| Formula | Space group | Case | Theory | Total spin magnetic moment of the cell [Bohr magnetons] | Maximum atom-resolved spin moment [Bohr magnetons] |
|---|---|---|---|---|---|
| tetragonal Zn2GeSiN4 | I-42m | neutral Si-site vacancy, 40-site supercell | WC | 3.999 | 0.258 |